Calculated properties

## Ag<sub>5</sub>Cu<sub>3</sub>Ti [Imm2]
DFT (PBEsol) results
magnetic moment: 0.1 μB/atom

## NOZr<sub>3</sub> [R-3], (0001) surface plane, 20.8 Å thick layer
HSE06 hybrid DFT results
work function: 4.1 eV

## ordered CaSnAs<sub>0.5</sub>P<sub>0.5</sub> [P4mm]
DFT (PBEsol) results
bulk modulus: 48 GPa

## Ga<sub>2</sub>S<sub>2</sub>Te [I4<sub>1</sub>md], substitutional Cu on the Ga site, substituted fraction x = 1/16
PBEsol+DMFT results
largest lasting moment of a d shell in the paramagnet: 0.013 μB
largest instantaneous moment of a d shell: 0.218 μB

## lithium niobate-type magnesium titanate, substitutional H on the O site, substituted fraction x = 1/24
SCAN+rVV10 results
net spin moment of the cell: 1 μB
largest spin moment on one atom: 0.763 μB

## Cu<sub>2</sub>S<sub>3</sub>SeSiZn [Cm], substitutional Ag on the Cu site, substituted fraction x = 1/8
M06-SX results
computed widest gap near the Fermi level: 2.482 eV
computed gap between filled and empty levels: 2.482 eV

## antimony(III) telluride, substitutional Pb on the Sb site in a sheet, x_Pb = 25%
DFT (PBEsol) results
work function: 5.1 eV

## Al<sub>3</sub>Pt<sub>3</sub>Ti<sub>2</sub> [Pmmn]
r2SCAN meta-GGA results
formation energy: -0.8 eV/atom

## CoSbTh [F-43m], substitutional Rh on the Co site, substituted fraction x = 1/8
r2SCAN meta-GGA results
lattice constant a: 6.528 Å
mean distance from the doped site to its 8 nearest neighbours: 2.869 Å
change in volume per atom: 1.273 %

## AlAu<sub>2</sub>LaZn [I-4m2]
DFT (PBEsol) results
bulk modulus: 101 GPa

## Cu<sub>2</sub>GeS<sub>2</sub>Te [Imm2], (100) surface plane, 3.9 Å thick layer
DFT-LDA results
remark: doubtful: it includes the strain energy of another functional's geometry
surface energy: 0.6 J/m2

## MnPdO4 [P21/c], neutral O vacancy (next to 2 Mn and 1 Pd), 36-atom cell, from the pure elements
BEEF-vdW results
remark: doubtful: it includes the strain energy of another functional's geometry
formation energy: 1.8 eV

## MoPt5, (010) film, about 12 Å thick, with Au for the outermost Pt
DFT (PBEsol) results
density of states within about 0.2 eV of the Fermi level: 0.712 states/eV per atom

## Ce4Cu4O4Te3S [I4mm]
SOGGA results
remark: doubtful: it includes the strain energy of another functional's geometry
energy of mixing from CeCuOTe and CeCuOS in the P4/nmm structure: 9.187 meV/atom

## Al<sub>2</sub>Ba<sub>3</sub>Sn<sub>2</sub>, (100)-oriented film, thickness ≈ 11 Å, In substituted for the outermost Al
DFT (PBEsol) results
work function: 3.3 eV

## BrCsHgI<sub>2</sub> [P2<sub>1</sub>/m]
HSE06 hybrid DFT results
volume: 51 Å³/atom